Computed values

| Formula | Space group | Case | Theory | Remark | Result |
|---|---|---|---|---|---|
| LuBiO2 | R-3m | - | r²SCAN | - | magnetization M 0.0 Bohr magnetons per atom |
| Ca₅CuO₆ | C2/m, #12 | - | r²SCAN+U (on a learned potential's structures, which DFT didn't relax again where its forces were small, with any size correction from that potential's own relaxations) | here with no correction for the supercell's size | activation barrier for oxygen vacancy migration in three dimensions 1.26 eV |
| AlSiTe(0001) surface | R-3m, #166 | - | r²SCAN+rVV10 | - | electron affinity (semilocal DFT) 3.54 eV; E_vac − E_VBM (semilocal DFT) 4.48 eV |
| Ce2Mg6Si3 | P-62m | - | r²SCAN | - | calculated band-gap energy 0.0 eV |
| Zn₄Ta₂O₉ | P-3c1, #165 | Zn-site Ga | the study of a defect (r²SCAN, against HSE06's band edges) | - | defect formation energy (DFE) with EF at the center of the band gap, under defect-favoring growth conditions -0.46 eV |
| NaCuTe | P63/mmc | (0001) surface | r²SCAN | may be polar | specific surface energy 0.7 J m⁻² |
| Sr₂Pd₇ | R-3m, #166 | - | r²SCAN | the magnetic order is undecided | maximum magnetic moment on an individual atom 0.13 μ_B; saturation magnetization 0.03 T; E(lowest non-FM order) − E(FM) 2 meV per magnetic atom |
| Hf₂TiO₆ | Pbcn, #60 | - | r²SCAN | - | magnetization M 0.0 Bohr magnetons per atom |